First-principles data

monoclinic Sr(OH)2·H2O in Pm, monoclinic was studied in HSE06, where its calculated least direct gap equals 6.49 eV.